When orthorhombic Hf2N2Te (space group Immm, orthorhombic) is calculated with r²SCAN, the shear modulus is 48 GPa and the E is 127 GPa.
When rhombohedral V2Ni2SrO8 (space group R-3, rhombohedral) is calculated with r2SCAN+U, the shear modulus is 45 GPa and the E is 115 GPa.
We ran r²SCAN on tetragonal ordered Ge0.5Si0.5 (space group I-4m2, tetragonal) and found that its shear modulus is 62 GPa and its E is 150 GPa.
When triclinic V7NbO20 (space group P1, triclinic) is calculated with r²SCAN, the shear modulus is 34 GPa and the E is 76 GPa.
We ran r2SCAN+rVV10 on tetragonal AlZnSiN3 (space group I-42d, tetragonal) and found that its shear modulus is 130 GPa and its E is 325 GPa.
We ran r²SCAN on trigonal ZnCaLiSiC6 (space group P-3m1, trigonal) and found that its shear modulus is 83 GPa and its E is 201 GPa.
When cubic Ir3Sr2O8 (space group P4132, cubic) is calculated with r2SCAN+rVV10, the shear modulus is 44 GPa and the E is 115 GPa.
We ran r²SCAN on RbBa2VO5 (space group I4/mcm) and found that its shear modulus is 31 GPa and its E is 78 GPa.
When CsPaS3 (space group Pm-3m) is calculated with r2SCAN+rVV10, the shear modulus is 37 GPa and the E is 94 GPa.
When hexagonal Ni9Pa2P (space group P-6m2, hexagonal) is calculated with r²SCAN, the shear modulus is 68 GPa and the E is 182 GPa.
When ReOs3Ir3 (space group P63/m) is calculated with r²SCAN, the shear modulus is 229 GPa and the E is 579 GPa.
We ran r2SCAN+rVV10 on cubic BiCs3Se3 (space group P213, cubic) and found that its shear modulus is 6 GPa and its E is 15 GPa.
We ran r²SCAN on hexagonal AlSi2C2N (space group P63mc, hexagonal) and found that its shear modulus is 170 GPa and its E is 405 GPa.
We ran r2SCAN+rVV10 on InGa3(BO3)4 (space group R32) and found that its shear modulus is 86 GPa and its E is 227 GPa.
We ran r²SCAN on Pd20In4B3 (space group P-3m1) and found that its shear modulus is 49 GPa and its E is 134 GPa.
We ran r²SCAN on monoclinic SnY4Na2Se2S6 (space group C2/m, monoclinic) and found that its shear modulus is 32 GPa and its E is 78 GPa.
We ran r²SCAN on monoclinic TiHf2O6 (space group P21/c, monoclinic) and found that its shear modulus is 82 GPa and its E is 216 GPa.
When tetragonal Ti3O4 (space group I4/mmm, tetragonal) is calculated with r²SCAN, the shear modulus is 119 GPa and the E is 306 GPa.
We ran r²SCAN on tetragonal Cu17IrP9 (space group I-4m2, tetragonal) and found that its shear modulus is 51 GPa and its E is 136 GPa.
When rhombohedral In3Pd4Ge (space group R3, rhombohedral) is calculated with PBEsol, the shear modulus is 46 GPa and the E is 123 GPa.
We ran r²SCAN on tetragonal BeNi5B2 (space group I4/mcm, tetragonal) and found that its shear modulus is 82 GPa and its E is 221 GPa.
When orthorhombic PtIrRe (space group Pnma, orthorhombic) is calculated with r2SCAN+rVV10, the shear modulus is 144 GPa and the E is 379 GPa.
When orthorhombic NiSc (space group Pnma, orthorhombic) is calculated with r²SCAN, the shear modulus is 29 GPa and the E is 80 GPa.
We ran r²SCAN on tetragonal BeZn3O4 (space group I-42m, tetragonal) and found that its shear modulus is 61 GPa and its E is 164 GPa.
When tetragonal TaTh2BiO8 (space group I-42m, tetragonal) is calculated with r²SCAN, the shear modulus is 30 GPa and the E is 85 GPa.
We ran r²SCAN on monoclinic HfPb3O8 (space group P2/c, monoclinic) and found that its shear modulus is 56 GPa and its E is 149 GPa.
When tetragonal Al5CoZr (space group P4/mmm, tetragonal) is calculated with r²SCAN, the shear modulus is 88 GPa and the E is 212 GPa.
When Pr3CBr5 (space group C2/m) is calculated with r2SCAN+rVV10, the shear modulus is 15 GPa and the E is 39 GPa.
We ran r²SCAN on triclinic Mo6VS8 (space group P1, triclinic) and found that its shear modulus is 39 GPa and its E is 101 GPa.
We ran r²SCAN on orthorhombic NiThGe2 (space group Cmcm, orthorhombic) and found that its shear modulus is 63 GPa and its E is 162 GPa.
When monoclinic Al9AgP4Se8 (space group C2, monoclinic) is calculated with r²SCAN, the shear modulus is 29 GPa and the E is 74 GPa.
We ran r²SCAN on TbGa3 (space group P63/mmc) and found that its shear modulus is 49 GPa and its E is 122 GPa.